{"compound": "RbVN2", "space_group": "Fd-3m", "method": "PBEsol", "lowest q = 0 optical phonon frequency ν_opt (minus sign if imaginary) [1/cm]": -104.1, "optical birefringence (extraordinary minus ordinary)": 0.000}
{"compound": "AgCu4Sn", "space_group": "F-43m", "method": "LDA", "lowest q = 0 optical phonon frequency ν_opt (minus sign if imaginary) [1/cm]": 83.70}